Within r2SCAN, KNa2PO4 (I-42m) is found to have a theoretical density of 2.70 g/cm³, an energy above the convex hull of competing phases of -3 meV/atom and an atomisation energy per atom of 4.60 eV per atom.

Hg2ZrF6 (R3) was studied in r2SCAN, where its theoretical density equals 6.31 g/cm³, its energy above the convex hull of competing phases equals 113 meV/atom and its atomisation energy per atom equals 4.06 eV per atom.

Within r2SCAN, KLi2In2As3 (P-4m2) is found to have a theoretical density of 4.27 g/cm³, an energy above the convex hull of competing phases of 12 meV/atom and an atomisation energy per atom of 2.79 eV per atom.

Within r2SCAN, KAsH2 (P2_1/m) is found to have a theoretical density of 2.25 g/cm³ and an atomisation energy per atom of 2.39 eV per atom.